Mg2ScCr3S8 (R-3m), (0001) slab, a half-occupied layer of Sc termination above Mg, from the bulk band edges / r2SCAN meta-GGA / electron affinity: 3.61 eV
Ag2NiRhO4 (P2/m) / r2SCAN meta-GGA / theoretical total gap width in the non-metallic spin channel: 1.24 eV
Pd2P2O7 (C2/c), (20-1) slab, O termination above O, a half-occupied layer of Pd, P and O, from the bulk band edges / HSE06 hybrid DFT / electron affinity: 5.29 eV
Zr5Ir3 (P6_3/mcm), neutral Zr-site vacancy, Wyckoff 4d, x = 1/3, y = 2/3, z = 0, zirconium-rich growth / r2SCAN meta-GGA / defect formation energy without geometry optimisation: 2.44 eV / change in total magnetic moment: 0.0 μ_B
Al0.75Y0.25B2 (P6/mmm), chemically disordered alloy / r2SCAN meta-GGA / volume per atom: 9.5 Å³/atom
SrNi2Si (Pmmn), (010) slab, Ni termination above SrSi / r2SCAN meta-GGA / E_vac − EF: 3.53 eV
(Bi0.75V0.25)2Te3 (R-3m), chemically disordered alloy / r2SCAN+rVV10 / heat of mixing: 16.4 meV atom⁻¹ / interaction parameter Ω: 0.219 eV per shared site / net magnetic spin moment μ_spin: 0.20 μB per atom / density: 7.33 g/cm3 / relative volume deviation from Vegard's law: 0.8 %
Sr2CaWO6 (P21/c), Ca vacancy / r2SCAN with HSE06 band edges / transition level ε(2-/-) measured from the VBM: 1.38 eV / transition level ε(2-/-) measured down from the CBM: 3.25 eV
LiGeTaO5 (C2/c), (11-2) slab, O termination above O and Li / r2SCAN meta-GGA / lowest empty surface level below the bottom of the conduction band: 0.16 eV / tensile surface stress τ averaged over in-plane directions: 1.9 N/m
Zn2Ge3O8 (P4_332), (210) slab, O (out of 4 O) termination above O, a half-occupied layer of Zn, Ge2O3, 3 O (out of 4 O) and 2 Zn / r2SCAN meta-GGA / theoretical surface bandgap Eg: 1.72 eV
perovskite KMgF3 (Pm-3m), interstitial H, in the growth that favours it most / r2SCAN with HSE06 band edges / formation energy with the Fermi level at midgap: 2.36 eV
YWB4 (Pbam), Si substituting for B, site multiplicity 4, Wyckoff letter h, frac. coords 0.21 0.81 0.5 / r2SCAN with HSE06 band edges / transition level ε(0/+) measured from the VBM: 0.42 eV / transition level ε(0/+) measured down from the CBM: 0.01 eV